compound	symmetry	case	functional	remark	top zone-centre optical mode [cm-1]
tetragonal Hf4RhZn intermetallic	P4/mmm	+1% biaxial strain parallel to (001)	DFT-HSE06	without LO-TO splitting	175
baddeleyite-type NbNO	P21/c	-	DFT-PBEsol	without LO-TO splitting	794
Ga4PAs3	P-4m2	-	DFT-r2SCAN	without LO-TO splitting	358
rhombohedral Hf3Si4C7	R3m	-	DFT-r2SCAN	without LO-TO splitting	867
monoclinic NiAl3 intermetallic	C2/m	under uniaxial strain of -1% in the [100] direction	DFT-PBEsol	without LO-TO splitting	397
tetragonal NiIn2 intermetallic	P4/mmm	-	BEEF-vdW	without LO-TO splitting	193
tetragonal barium nickel phosphide (BaNi2P2)	I4/mmm	-	optPBE-vdW	without LO-TO splitting	313
Cs4KCuO2Se	P4/mmm	-	r2SCAN+D4	without LO-TO splitting	621
trigonal Pb2BO3Br	P321	-	DFT-r2SCAN	without LO-TO splitting	1202
tetragonal Fe2CoPtNi2 intermetallic	P4mm	-1.6% biaxial strain parallel to (110)	DFT-r2SCAN	without LO-TO splitting	288
trigonal Zr3S2Se4	P3m1	-	rVV10	without LO-TO splitting	304
rhombohedral PbSn intermetallic	R-3m	under uniaxial strain of -3% in the [1-100] direction	DFT (LDA)	without LO-TO splitting	171
trigonal tantalum molybdenum aluminum carbide (Ta3Mo3Al2C4)	P-3m1	-	PET-OMat-S (machine-learned potential)	without LO-TO splitting	655
chalcopyrite MgSiAs2	-	+1.5% biaxial strain parallel to (001)	DFT-r2SCAN	without LO-TO splitting	391
cubic iron tantalum fluoride (FeTaF6)	Fm-3m	under uniaxial strain of -1% in the [001] direction	CHGNet 0.3.0 (machine-learned potential)	without LO-TO splitting	564
Cd4Cu	I4/mmm	on the lattice of Au4Cu	DFT-r2SCAN	without LO-TO splitting	213